First-principles data

Calculations on trigonal YCuSe$_2$ in P3m1 (at a temperature of 300 K) with r²SCAN yield a lattice thermal conductivity κ$_L$ of an individual 100 nm crystallite along the a axis of 2.3 W/m-K, a lattice contribution to the thermal conductivity along b within one grain of size 100 nm of 2.3 W/m-K and a κ$_L$ along c in a single 100 nm grain of 1.4 W/m-K.

With r2SCAN+rVV10, we obtain for rhombohedral SiAsTe$_3$ in R$\bar{3}$ (at a temperature of 300 K) a lattice thermal conductivity κ$_L$ of an individual 100 nm crystallite along the a axis of 1.6 W/m-K, a lattice contribution to the thermal conductivity along b within one grain of size 100 nm of 1.6 W/m-K and a κ$_L$ along c in a single 100 nm grain of 0.40 W/m-K.